{"formula": "the reaction Ru(cymene)(tmm)* → Ru(CH2C(CH)CH2)(cymene)* + H* on Ru(0001) precovered with 5.0 O per nm²", "case": "1.59 nm² cell, cymene: p-cymene, tmm: trimethylenemethane", "xc": "harmonic transition-state theory on r2SCAN+rVV10//rev-vdW-DF2", "remark": "the same calculation in rev-vdW-DF2 missed its lab check on clean surfaces' barriers; the barrier may be too low, as DFT didn't follow the whole path; any barrier to entering the layer is left out; may be too fast, as any rise to the separated fragments isn't counted", "log10 of the unblocked reaction probability per gas-surface encounter at 300 °C (no blocking by the layer)": 0.0}